binary-encounter-Bethe (BEB) theory on G0W0 levels//ωB97X-D3(BJ) predicts that gaseous MoCpMe2 (name: (cyclopentadienyl)dimethylmolybdenum) (remark: not checked against measurements; a ground state's spin is unsure) has a total ionisation cross section σ_ion for 8 eV electrons of 0.112 Å², a total ionisation cross section σ_ion for 10 eV electrons of 1.06 Å², a total ionisation cross section σ_ion for 12 eV electrons of 2.71 Å², a total ionisation cross section σ_ion for 15 eV electrons of 5.91 Å², a total ionisation cross section σ_ion for 20 eV electrons of 11.5 Å² and a total ionisation cross section σ_ion for 30 eV electrons of 19.2 Å².